Simulation summary

crystal & symmetry & method & remark & magnetic moment per atom [μB per atom] & measured \\
\hline
AlCdSbS & R3m & HSE06 hybrid DFT & - & 0.00 & - \\
NbHfAs & Pnma & r2SCAN meta-GGA & - & 0.00 & - \\
spinel Cr4FeLiO8 & - & r2SCAN+U & the magnetic order is undecided & 0.07 & Li0.5Fe0.5Cr2O4 (alloy, spinel, F-43m): saturation moment per atom = 0.0143 μB \\
SnTi2ZrN & Cmcm & r2SCAN meta-GGA & - & 0.00 & - \\
Sc6MoO12 & R-3 & r2SCAN meta-GGA & - & 0.00 & - \\
GaPdHo & Pnma & r2SCAN meta-GGA & 4f moments left out & 0.00 & - \\
Ta8Fe & I4/mmm & r2SCAN meta-GGA & the magnetic order is undecided & 0.00 & - \\
Y3As2Te & Immm & r2SCAN+rVV10 & - & 0.00 & - \\